Simulation summary

[optB88-vdW//rev-vdW-DF2] the reaction Ru(C2H5)* + O* → Ru(C2H4)* + OH* on Ru(10-15) (remark: the same calculation in rev-vdW-DF2 missed its lab check): E_a relative to separately adsorbed reactants = 1.23 eV